DFT results

Within DD-RSH-CAM, the magnesium interstitial in 3C-silicon carbide is found to have a distance from the Mg atom to its nearest neighbour, C (charge +2) of 1.94 Å.